Computed values

crystal  space group  case  functional  remark  result
osmium  P6_3/mmc, hexagonal  in tension along [10-10], other stresses relaxed  r2SCAN  past the first instability in r2SCAN  E_strain at tensile strain ε = 15% 435.0 meV/atom; E_strain at tensile strain ε = 17.5% 544.4 meV/atom; E_strain at tensile strain ε = 20% 650.9 meV/atom
hafnium(IV) carbide  Fm-3m, cubic  in tension along [111], other stresses relaxed  r2SCAN  -  E_strain at tensile strain ε = 1% 1.7 meV/atom; E_strain at tensile strain ε = 2.5% 10.9 meV/atom; E_strain at tensile strain ε = 5% 43.3 meV/atom; E_strain at tensile strain ε = 7.5% 96.0 meV/atom; E_strain at tensile strain ε = 10% 167.8 meV/atom; E_strain at tensile strain ε = 12.5% 257.0 meV/atom
cadmium(II) telluride  F-43m, cubic  in compression along [100], other stresses relaxed  r2SCAN  -  strain energy at 12% compressive strain 31.1 meV/atom; strain energy at 14% compressive strain 40.9 meV/atom; strain energy at 16% compressive strain 51.5 meV/atom; strain energy at 18% compressive strain 63.0 meV/atom; strain energy at 20% compressive strain 75.1 meV/atom; strain energy at 22% compressive strain 88.0 meV/atom
molybdenum  Im-3m, cubic  ordered alloy with arsenic at a site fraction x = 1/16 on the molybdenum sublattice, neutral Mo15As cell of symmetry Pm-3m, in tension along [100], other stresses relaxed  r2SCAN  -  E_strain at tensile strain ε = 1% 1.5 meV/atom; E_strain at tensile strain ε = 2.5% 9.3 meV/atom; E_strain at tensile strain ε = 5% 35.0 meV/atom; E_strain at tensile strain ε = 7.5% 73.6 meV/atom; E_strain at tensile strain ε = 10% 121.8 meV/atom; E_strain at tensile strain ε = 12.5% 176.2 meV/atom
HfSi2  Cmcm  C49 structure, axes c < a < b, in shear on (010) along [001], other stresses relaxed  r2SCAN  -  stored elastic energy under 1.4% shear deformation 1.1 meV/atom; stored elastic energy under 3.5% shear deformation 7.0 meV/atom; stored elastic energy under 7% shear deformation 27.8 meV/atom; stored elastic energy under 10.5% shear deformation 61.8 meV/atom; stored elastic energy under 14% shear deformation 107.2 meV/atom; stored elastic energy under 17.5% shear deformation 159.8 meV/atom
disilicon dinitride oxide  Cmc2_1, orthorhombic  sinoite structure, axes c < b < a, in tension along [100], other stresses relaxed  r2SCAN  -  E_strain at tensile strain ε = 15% 235.6 meV/atom; E_strain at tensile strain ε = 17.5% 315.9 meV/atom; E_strain at tensile strain ε = 20% 405.6 meV/atom; E_strain at tensile strain ε = 22.5% 503.2 meV/atom; E_strain at tensile strain ε = 25% 607.8 meV/atom; E_strain at tensile strain ε = 27.5% 717.7 meV/atom
potassium metatantalate  Pm-3m, cubic  cubic perovskite structure, in tension along [110], other stresses relaxed  r2SCAN  run without spin, though a magnetic state lies lower at the highest stress; past the first instability in r2SCAN  E_strain at tensile strain ε = 15% 235.2 meV/atom; E_strain at tensile strain ε = 17.5% 312.3 meV/atom; E_strain at tensile strain ε = 20% 397.6 meV/atom; E_strain at tensile strain ε = 22.5% 490.1 meV/atom; E_strain at tensile strain ε = 25% 588.7 meV/atom; E_strain at tensile strain ε = 27.5% 692.5 meV/atom
strontium difluoride  Fm-3m, cubic  fluorite-type structure, in shear on (001) along [100], other stresses relaxed  r2SCAN  past the first instability in r2SCAN  stored elastic energy under 49% shear deformation 352.8 meV/atom
wolfram  Im-3m, cubic  ordered alloy with tellurium at a site fraction x = 1/16 on the tungsten sublattice, neutral W15Te cell of symmetry Pm-3m, in tension along [100], other stresses relaxed  r2SCAN  -  E_strain at tensile strain ε = 1% 1.6 meV/atom; E_strain at tensile strain ε = 2.5% 9.5 meV/atom; E_strain at tensile strain ε = 5% 35.3 meV/atom; E_strain at tensile strain ε = 7.5% 73.9 meV/atom; E_strain at tensile strain ε = 10% 122.6 meV/atom; E_strain at tensile strain ε = 12.5% 177.0 meV/atom
elemental ruthenium  P6_3/mmc, hexagonal  ordered alloy with rhenium at a site fraction x = 1/16 on the ruthenium sublattice, neutral Ru15Re cell of symmetry P-6m2, in tension along [0001], other stresses relaxed  r2SCAN  -  E_strain at tensile strain ε = 10.5% 225.4 meV/atom; E_strain at tensile strain ε = 11.1% 245.4 meV/atom; E_strain at tensile strain ε = 11.4% 258.6 meV/atom; E_strain at tensile strain ε = 11.8% 271.2 meV/atom; E_strain at tensile strain ε = 12.5% 296.5 meV/atom; E_strain at tensile strain ε = 15% 381.1 meV/atom
germanium(II) telluride  R3m, rhombohedral  polar rhombohedral structure, in biaxial tension in (0001), equal strains in the plane, free along its normal  r2SCAN  past the first instability in r2SCAN  strain energy at 15% biaxial strain 265.6 meV/atom; strain energy at 16% biaxial strain 291.8 meV/atom
yttrium sesquioxide  Ia-3, cubic  bixbyite-type structure, in tension along [100], other stresses relaxed  r2SCAN  -  E_strain at tensile strain ε = 1% 0.7 meV/atom; E_strain at tensile strain ε = 2.5% 4.4 meV/atom; E_strain at tensile strain ε = 5% 18.1 meV/atom; E_strain at tensile strain ε = 7.5% 41.6 meV/atom; E_strain at tensile strain ε = 10% 75.3 meV/atom; E_strain at tensile strain ε = 12.5% 119.4 meV/atom